Computed values

According to DFT-r2SCAN, a neutral As-on-P antisite in In4N2PAs in I-42m (32-atom cell) has a mean radial shift ⟨Δr⟩ of the defect's first neighbours (negative if inward) of 0.058 Å and a maximum displacement of a host atom from its unrelaxed position of 0.059 Å.
According to DFT-PBEsol, the (11-20) surface plane of rhombohedral Cd4HgTe5 in R3m (4.6 Å film) has a mean NN distance of 2.743 Å, a geometric slab thickness excluding atomic radii of 2.851 Å and a smallest interatomic separation of 2.741 Å.
At the DFT-PBE level, cubic ZnCd3Se4 in P-43m shows a mean atomic volume of 28.1 Å³ per atom.
At the revPBE+D3(BJ) level, the (11-20) surface plane of rhombohedral AlBAs2 in R3m (3.7 Å film) shows an E_vac − E_CBM of 3.91 eV.